First-principles data

When ZrTa2Se6 (C2/m) is calculated with r²SCAN+rVV10, the modulus of rigidity (G) is 28.0 GPa, the E-modulus is 68.3 GPa, the Poisson's ratio ν is 0.22, the ρ is 7.39 g/cc, the bulk modulus −V(∂P/∂V) is 34.1 GPa and the elastic anisotropy (universal index) is 3.2. When Bi2CuF11 (No. 2) is calculated with DFT-r2SCAN, the total magnetic moment per atom is 0.07 Bohr magnetons per atom. When Cu2ScInO4 (No. 164) is calculated with DFT-r2SCAN, the dE_g/dP is 24.3 meV/GPa, the theoretical dE_g/d ln V is -3.36 eV, the theoretical direct-gap volume deformation potential aV is -4.33 eV and the bulk modulus −V(∂P/∂V) is 138 GPa. We ran DFT-r2SCAN on NbV (No. 221) and found that its mean Nb Bader volume is 18.4 Å3 and its mean V Bader volume is 13.7 Å3. When Mn2PdAu5 (No. 55) is calculated with DFT-r2SCAN, the total magnetic moment per atom is 0.00 Bohr magnetons per atom. When Ca5Sn (No. 65) is calculated with DFT-r2SCAN, the E_form is -0.30 eV atom⁻¹. We ran DFT-r2SCAN on SrNiHf2N4 (No. 63) and found that its absolute local spin moment on Ni including SOC is 1.10 Bohr magnetons. When MnAl2 (Cmcm) is calculated with DFT-r2SCAN, the principal component of the electric field gradient at the manganese site is -3.32 ×10²¹ V/m², the ηQ(Mn) is 0.35, the magnitude of the Mn quadrupole coupling constant is 26.5 MHz and the highest-frequency Mn NQR line is 7.77 MHz. We ran r²SCAN+U+rVV10 on Tl2MnGeCl6 (No. 148) and found that its largest spin magnetic moment in an atom-centered sphere is 4.44 Bohr magnetons. When Ir2Cd3H12 (P1) is calculated with DFT-r2SCAN, the K0 is 36 GPa. We ran DFT-r2SCAN on RbPb2F7 (No. 65) and found that its interband contribution to ε2 at 3 eV is 0.14 and its interband contribution to ε2 at 5 eV is 1.7. When CsAgScCl6 (No. 5) is calculated with r²SCAN+rVV10 shifted to the HSE06 gap, the theoretical energy difference ΔE (absorption onset minus band gap) is 0.37 eV, the direct absorption edge (α = 10 μm⁻¹) is 2.49 eV, the α_dir(589 nm) is 0.00 per μm and the ideal PCE at 0.5 μm absorber thickness (direct transitions only) is 12.0 %.